rev-vdW-DF2 gives a single Mo dopant replacing a host atom 1.8 Å under the Rh(100) surface a height of Mo relative to the top atomic plane of the clean surface of -1.75 Å, a shift of Mo from its lattice site of 0.07 Å, a r(Mo–nearest Rh) of 2.59 Å, a partial charge on Mo from Bader analysis of 1.01 e and a maximum host-atom displacement Δr_max of 0.02 Å.

r2SCAN+rVV10 predicts that C₂H₄ adsorbed on the Ir(111)(2×2)-O surface with O in fcc hollows at 1/4 ML (molecular adsorption, coverage 0.98 nm⁻²) has a distortion energy of the surface on adsorption of 0.48 eV, an E(adsorbate in adsorbed geometry) − E(relaxed free adsorbate) of 0.43 eV, an interaction energy of the deformed adsorbate and surface of -2.33 eV, a nonlocal correlation contribution to the adsorption energy (dispersion) of -0.33 eV, a change in zero-point energy upon adsorption of 0.10 eV and a highest harmonic vibrational frequency of the adsorbate of 3221 1/cm.

rev-vdW-DF2 predicts that the reaction NiO(acac)* → Ni(acac)* + O* on Ni(111) (acac: acetylacetonate) (remark: this method missed its lab check) has an E_a from the adsorbed reactant of 0.34 eV.

rev-vdW-DF2 predicts that HCOOH adsorbed on Mo(110) in the presence of 1.7 preadsorbed ethylbenzene molecules per nm² (1.75 nm² cell, PhEt: ethylbenzene) (remark: the search may have missed a lower arrangement of the layer) has a d(O_ads–Mo_surf), shortest of 2.17 Å, a d(C_ads–Mo_surf), shortest of 2.20 Å, a d_max(O-C) within the adsorbate of 1.49 Å, a d(C–H) in the adsorbate of 1.11 Å and a d(O–H) in the adsorbate of 0.98 Å.